Computed values

| Compound | Case | Method | Remark | Reaction enthalpy at 298 K [kJ/mol] |
|---|---|---|---|---|
| gas-phase silylation Ni(tmeda)Cl2 + SiH4 → Ni(tmeda)(SiH3)Cl + HCl | tmeda: tetramethylethylenediamine | PBE0-D3(BJ)//ωB97X-D3(BJ) | not checked against measurements | 133.2 |